{"compound": "LaYO3 (lanthanum yttrium oxide)", "space_group": "P-3m1, no. 164", "method": "PBE+rVV10L", "remark": "doubtful: it includes the strain energy of another functional's geometry", "formation energy [eV per atom]": -3.53}